Simulation summary

Compound & Space group & Theory & PDOS(E$_{F}$) of tungsten 5d orbitals per eV per atom of W & PDOS(E$_{F}$) of oxygen 2p orbitals per eV per atom of O \\
\hline
W2O5 & P2/m & r2SCAN+U & 0.33 & 0.052 \\